Compound & Symmetry & Functional & Result \\
\hline
Cu$_{4}$Ni$_{5}$ & No. 139 & EAM (force field) & Voigt–Reuss–Hill shear modulus 76.43 GPa; E$_{VRH}$ 195.5 GPa; C$_{11}$ 271.4 GPa; C$_{12}$ 53.23 GPa; C$_{13}$ 118.2 GPa; C$_{33}$ 206.6 GPa \\
PdTi$_{2}$Ge$_{2}$ & No. 127 & PET-OMAD-S (machine-learned potential) & Voigt–Reuss–Hill shear modulus 64.35 GPa; E$_{VRH}$ 167.1 GPa; C$_{11}$ 222.1 GPa; C$_{12}$ 107.6 GPa; C$_{13}$ 111.1 GPa; C$_{33}$ 156.8 GPa \\
ordered ZrSe$_{1.75}$S$_{0.25}$ & No. 160 & PET-OMAD-S (machine-learned potential) & Voigt–Reuss–Hill shear modulus 24.18 GPa; E$_{VRH}$ 59.74 GPa; ZrS$_{2}$–ZrSe$_{2}$ mixing energy (Fd-3m endmembers as reference) -0.256 meV atom⁻¹; polycrystalline Poisson's ratio ν (Hill average) 0.235; polycrystalline longitudinal sound velocity 3.611 km/s; speed of sound (shear waves, polycrystal) 2.124 km/s \\
AlMg$_{2}$NaS$_{4}$ & No. 121 & DFT-PBEsol & Voigt–Reuss–Hill shear modulus 13.84 GPa; E$_{VRH}$ 37.69 GPa; C$_{11}$ 83.26 GPa; C$_{12}$ 42.13 GPa; C$_{13}$ 45.40 GPa; C$_{33}$ 40.36 GPa \\
Al$_{2}$Y$_{6}$N & No. 225 & PET-MAD-S 1.6 (machine-learned potential) & Voigt–Reuss–Hill shear modulus 39.68 GPa; E$_{VRH}$ 99.23 GPa; C$_{11}$ 103.7 GPa; C$_{12}$ 47.55 GPa; C$_{44}$ 50.00 GPa; polycrystalline Poisson's ratio ν (Hill average) 0.251 \\
MgHg2SSe2 & P1 & DFT-r2SCAN & Voigt–Reuss–Hill shear modulus 15.29 GPa; E$_{VRH}$ 41.79 GPa; polycrystalline Poisson's ratio ν (Hill average) 0.367; polycrystalline longitudinal sound velocity 3.403 km/s; speed of sound (shear waves, polycrystal) 1.561 km/s; θ$_{D}$ from the mean sound velocity 174.2 K \\
Fe12Al3Ga & Imm2 & PET-OMat-S (machine-learned potential) & Voigt–Reuss–Hill shear modulus 48.66 GPa; E$_{VRH}$ 128.6 GPa; ω$_{max}$(Γ) of the simulation cell 348.3 1/cm; Fe$_{3}$Ga–Fe$_{3}$Al mixing energy (P63/mmc endmembers as reference) 1.234 meV atom⁻¹; polycrystalline Poisson's ratio ν (Hill average) 0.321; polycrystalline longitudinal sound velocity 5.130 km/s \\
GaAlSi2O6 & No. 157 & MACE-MPA-0 (machine-learned potential) & Voigt–Reuss–Hill shear modulus 72.78 GPa; E$_{VRH}$ 187.0 GPa; ω$_{max}$(Γ) of the simulation cell 769.4 1/cm; GaSiO$_{3}$–AlSiO$_{3}$ mixing energy (P-31m endmembers as reference) -23.84 meV atom⁻¹; polycrystalline Poisson's ratio ν (Hill average) 0.285; polycrystalline longitudinal sound velocity 8.247 km/s \\